r2SCAN with HSE06 band edges run on ordered In0.25Al0.75As in P-43m, O dopant on an As site, an ordered alloy (remark: this method missed its lab check on levels) finished: zero-phonon line for hole capture in charge state 0 = 1.20 eV, Franck–Condon relaxation energy on hole trapping by the 0 charge state = 0.73 eV, mean phonon energy ħω for hole capture at q = 0 = 23 meV, Huang–Rhys factor S (lower bound, hole capture, q = 0) = 31.8, classical barrier for nonradiative hole capture in charge state 0 = 0.08 eV